Computed values

compound & space group & case & method & result \\
\hline
NiPdPtCr & No. 22 & Mn_{Cr}, 1 in every 8 substituted & DFT (PBEsol) & N(E) within ~0.4 eV of E_F 1.076 states/eV per atom; spin polarization near the Fermi level -0.87 %; total spin moment per cell 1.432 Bohr magnetons; largest local spin magnetic moment μ_spin 3.469 Bohr magnetons \\
ScYCSe & No. 186 & - & r2SCAN meta-GGA & N(E) within ~0.4 eV of E_F 0.055 states/eV per atom \\
BiPd4InSb2 & No. 44 & - & DFT (PBEsol) & N(E) within ~0.4 eV of E_F 0.475 states/eV per atom; Voigt–Reuss–Hill shear modulus 25.48 GPa; Young's modulus (Voigt–Reuss–Hill average) 71.24 GPa; Γ-point frequency of the computational cell's topmost phonon branch 200.0 cm^-1; formation energy referenced to the Imm2 phases of InPd4Sb3 and InPd4Bi3 6.440 meV atom⁻¹; ν_VRH 0.398 \\
AlIn2PAs2 & No. 164 & P_{i}×, 24 atoms/cell & AM05 & N(E) within ~0.4 eV of E_F 0.297 states/eV per atom \\
Ga2PtZr2 & No. 127 & - & DFT (PBEsol) & N(E) within ~0.4 eV of E_F 0.439 states/eV per atom \\
spinel VMg2O4 & - & - & LAK & N(E) within ~0.4 eV of E_F 0.364 states/eV per atom; spin polarization near the Fermi level 100 %; largest local spin magnetic moment μ_spin 1.023 Bohr magnetons \\
CdHf5Si4 & No. 74 & dopants far apart & WC & N(E) within ~0.4 eV of E_F 0.536 states/eV per atom \\
InCuSbS4 & No. 74 & - & r2SCAN+D3(BJ) & N(E) within ~0.4 eV of E_F 0.274 states/eV per atom \\